{"formula": "tetragonal zirconium trialuminide", "case": "crystal structure from r2SCAN", "xc": "r2SCAN + SOC", "ρ₀λ product along a (constant mean free path approximation) [×10⁻¹⁶ Ω m²]": 16.3, "(ρ₀λ)_c, constant mean free path [×10⁻¹⁶ Ω m²]": 30.4, "resistivity times electron mean free path (same λ for all states, from the directional mean of the conductivity) [×10⁻¹⁶ Ω m²]": 19.2}
{"formula": "Si-Si bond oxidation by H2O2 in water (silicon cluster model Si(OH)3-SiH3)", "case": "1 M etchant, 6 extra explicit solvent waters, competing path to the lowest found, oxidation in multiple steps", "xc": "ωB97M-V/SMD//B3LYP-D4", "remark": "this method missed its lab check", "Gibbs free energy of activation ΔG‡ at 25 °C for the greatest climb from the reactants or any previously reached minimum [kJ mol⁻¹]": 95.8}